Computed values

According to RPBE//r²SCAN+rVV10, a full inhibitor layer of butanethiol (bound by BuSH → C4H9S* + ½ H2) on bare Cu(111) (1.48 nm² cell, 6.1 molecules per nm²) (remark: r2SCAN+rVV10 missed its lab check on layers' densities and losses) has a mean reaction energy per molecule of 0.09 eV and a reaction energy of putting back the most weakly held molecule of 0.62 eV.
According to PBE0-D3(BJ)/SMD//B3LYP-D4, the attack of two HF molecules in water that cleaves the Si–O bond of Si(OH)F<sub>2</sub>-OSiH<sub>3</sub> (a molecular model of SiO<sub>2</sub>) (3 more waters included explicitly, 1 mol dm⁻³ etchant with its components already associated, proceeds associatively) (remark: this method missed its lab check; in ωB97M-V/SMD it lies below a neighboring minimum, so is no barrier from that side) has a Gibbs free energy of TS3 (4 H transfers) relative to the separated reactants at 25 °C of 29.2 kJ mol⁻¹ and a ΔG‡ of TS5 measured from the separated reactants (H-transfer step, 25 °C) of 8.8 kJ mol⁻¹.
According to LDA on r²SCAN+rVV10 geometries, a slab model of the orthorhombic Pca21 Hf<sub>0.5</sub>Zr<sub>0.5</sub>O<sub>2</sub> (111) surface (free-standing, 5 cation layers) ([001] polar axis, Hf and Zr on alternating atomic planes, H<sub>2</sub>O adsorbed on both surfaces at 2 per 45 Å² each) (remark: not checked against measurements; sensitive to the arrangement of H) has a ΔE<sub>vac</sub> (P+ surface minus P− surface) of -1.31 eV.
According to rev-vdW-DF2, a 6-atom W cluster on monolayer MoTe2 (lowest form found, unreacted with the surface) (remark: the same calculation in r2SCAN+rVV10 missed its lab check; an atom lies within the surface; includes the cost of raising sunken adatoms to the surface; rests on an intact structure that is metastable against reacting with the surface) has an energy gain per atom on clustering of isolated adatoms (positive if clustering is favorable) of 0.23 eV and an energy cost of splitting off one atom as an isolated adatom of 1.50 eV.